Calculated properties

* K2TaNbO6 [Fm-3m]: PBE (remark: doubtful: it includes the strain energy of another functional's geometry) enthalpy of formation -2.6 eV per atom
* Cu2BiGaO4 [P-3m1]: r2SCAN enthalpy of formation -1.0 eV per atom
* InGaN2 [P3m1]: PBE+D3 (remark: doubtful: it includes the strain energy of another functional's geometry) enthalpy of formation -0.2 eV per atom
* SrCa2MgGe2 [Pmn21, orthorhombic]: vdW-DF-cx (remark: doubtful: it includes the strain energy of another functional's geometry) enthalpy of formation -0.5 eV per atom
* L12 Pt3In: PET-OMat-S (machine-learned potential) enthalpy of formation -0.4 eV per atom
* TaVP2 [P4/mmm, tetragonal]: PET-OMat-S (machine-learned potential) (remark: not the ground state) enthalpy of formation -0.4 eV per atom
* SrSnRhO4 [I4mm]: PBEsol enthalpy of formation -1.5 eV per atom
* Nb2S5 [I4/mmm, tetragonal]: r2SCAN enthalpy of formation -0.6 eV per atom